When TiNbC (space group P3m1, trigonal) is calculated with DFT (r2SCAN), the in-plane ρ0 × λ (⊥ c) is 8.270 10⁻¹⁶ Ω m² and the product of resistivity and electron mean free path along the c direction is 8.669 10⁻¹⁶ Ω m².